1. bare (-111) surface of monoclinic ZrO2, Zr atom (bonded to 4 N, and to 2 O of the surface) of intact adsorbed Zr(NEtMe)4, coverage 0.75 per nm²: PBEsol ΔSCF on r2SCAN+rVV10 geometries (remark: not checked against measurements; less sure for a transition metal in a compound) core-level Zr 3d5/2 binding-energy shift (relative to Zr bonded to 4 N in gaseous Zr(NEtMe)4) 0.51 eV